Simulation summary

gaseous Hf(iPr)(NMe2)3⁻, doublet, anion of: tris(dimethylamido)(isopropyl)hafnium by ωB97X-D3(BJ) (remark: the ion is at best metastable) => minimum Hirshfeld spin population on a single dimethylamido ligand 0.06, maximum Hirshfeld spin population (α − β) of one N(CH₃)₂ fragment 0.11